Simulation summary

Compound, Case, Method, Remark, Lower bound on the base-10 logarithm of the uptake rate on Ru(0001) relative to SiO2 at 150 °C, Upper end of the range of log10(rate on Ru(0001) / rate on SiO2) for uptake at 150 °C
"pair of bare Ru(0001) and, as its reference, amorphous SiO2 with 4.1 OH/nm²", "initial uptake of pentakis(dimethylamido)tantalum after the inhibitor (dimethylamino)trimethylsilane (100 Pa; a layer with a one-molecule gap in each cell wherever it stays), precursor gas at 10 Pa", transition-state theory on r2SCAN+rVV10 (no better than guessing on published processes), "this method missed its lab check on sticking probabilities; first steps on ideal surfaces, not a film's selectivity; one patch of a glass that a learned potential made; the limits are for a further step that takes 1 s or no time; the slab has a lower form; this approach missed its lab check on selectivity; uptake on Ru(0001) may be too high; uptake on SiO2 may be too high", 8.0, 9.2